Simulation summary

A (001) slab of tetragonal Sc$_4$Pd$_3$Zn (P4/mmm) (outermost layer Sc, subsurface Pd, Sc, Pd, Sc and Zn and, on the other side, outermost layer Pd, subsurface Sc and Zn) was studied in r²SCAN, where its surface energy γ̄ (mean of top and bottom surfaces) equals 1.66 J m⁻² and its azimuthally averaged mean surface stress (tensile > 0) equals 0.4 N/m.
A dilute As dopant in rhombohedral ScRh$_3$Si$_7$ (R-3c) was studied in r²SCAN (remark: it replaces Si), where its enthalpy of solution at saturation equals 2.22 eV and its solute relaxation volume equals 3.4 Å³ per solute atom.
A (0001) slab of 6H-Ba$_4$Ta$_2$O$_9$ (P6$_3$/m) (outermost layer half a plane of Ba, subsurface 3 O) was studied in r²SCAN, where its E$_{surf}$ equals 0.7 J m⁻².
Within r²SCAN, the (10-10) surface of SrAlSi (P-6m2) (ending in half a plane of Sr over Al and, on the other side, ending in half a plane of Sr over Si) is found to have a surface energy γ̄ (mean of top and bottom surfaces) of 1.02 J m⁻² and an azimuthally averaged mean surface stress (tensile > 0) of 0.5 N/m.